First-principles data

crystal  system  method  remark  result
reaction NiCpN* → NiN* + (Cp)* on Al-terminated NiAl(100)  -  RPBE//rev-vdW-DF2  no saddle, and the path may rise further  energy of the highest point on the proposed path relative to the adsorbed reactant 0.21 eV
otherwise hydrogen-terminated AlN(0001) 2×2 surface with nitrogen adatoms  reaction SiH3* + H* → SiH4(g) (recombinative desorption) at an adatom and the nearest rest atom (N-SiH3 and Al-H), 1.00 nm² surface cell  ωB97M-V//r²SCAN+rVV10  r2SCAN+rVV10 missed its lab check on barriers  activation barrier 3.00 eV; reverse reaction barrier relative to the adsorbed product state 0.07 eV; overall reaction barrier, maximum energy rise from any state to a subsequent state, including product desorption 3.57 eV
reaction SiH₂I₂* → SiHI₂* + H* on Ni-terminated δ-Ni₂Si(100) (axes b < a < c) precovered with 2.9 PF₃ per nm²  surface cell area 1.05 nm²  rev-vdW-DF2  not checked against measurements; the layer rearranges into a higher form than its reference, and a lower one may exist; a pose with a barely broken bond is lower; an adsorbate has partly split; an adsorbed state may be short-lived; it may split as it lands  ΔEr (each adsorbed species calculated separately) -0.26 eV
ZB GaAs  Cu incorporated on the Ga sublattice (Cu(Ga)), net spin moment: 2 μB for charge 0, 1 μB for charge -1  HISS  such barriers missed their lab check, and real ones can be far lower  nonradiative hole capture barrier in the Marcus approximation, charge state -1 before capture 0.05 eV
TaCl adsorbed on Al-terminated Al3Ta(110) precovered with 17.2 Al per nm²  1.4 nm² cell  rev-vdW-DF2  the surface itself rearranges  q_ads (Bader) -0.77 e; work function change upon adsorption, ΔΦ 0.32 eV; upper end of the adsorbate's harmonic vibrational spectrum 364 1/cm
the gas-phase oxidative addition Ir(hfac)(CO)2 + Si2H6 → Ir(SiH3)2(hfac)(CO)2  hfac: hexafluoroacetylacetonate  r²SCAN-D4//ωB97X-D3(BJ)  the same calculation in ωB97M-V missed its lab check on transition metals' reaction enthalpies  298 K reaction enthalpy -66.7 kJ mol⁻¹
ferroelectric orthorhombic HfO₂  La incorporated on the Hf sublattice (La(Hf)), μ_tot(q = +1) = 2 μB, μ_tot(q = 0) = 1 μB, q = 0 in a metastable atomic configuration  DD-r²SCAN  the same atoms are lower as another defect; from an extrapolated curve; such values missed their lab check  E_rel (q = +1, from the q = 0 geometry) 1.17 eV; electron–phonon coupling strength (Huang–Rhys factor) in charge state +1, from the geometry of charge state 0 33
α-cristobalite SiO2(101) with 4.9 single silanols per nm²  N atom (in C8H21HfN2S; bonded to 2 C and Hf; one of 2 alike) of the adsorbed product of the step O-Hf(NEt2)3* + H2S → O-Hf(NEt2)2(SH)* + HNEt2 (earlier: Hf(NEt2)4 binds at O-H and loses NEt2 as HNEt2), coverage 0.61 per nm²  PBEsol ΔSCF on r²SCAN+rVV10 geometries  not checked against measurements; the product may have lower forms  N 1s CLS referenced to N bonded to 2 C and Hf in free Hf(NEt2)4 molecule 0.06 eV